formula & case & theory & remark & indium-115 quadrupolar coupling C_Q [MHz] \\
\hline
InGaZnO4 quenched into the amorphous state at 270 K ps⁻¹ & In atom (bonded to 5 O; 3.47 Å from the defect) at an O vacancy holding one H (charge +1; as H on metal; the missing O was bonded to 2 In and 2 Ga; nearest metals Ga at 1.9 Å, In at 2.2 Å, Ga at 2.6 Å, In at 2.8 Å and In at 3.5 Å) & HSE06 on r2SCAN geometries & such values missed their lab check, which had only other elements; a learned potential made the glass & -234 \\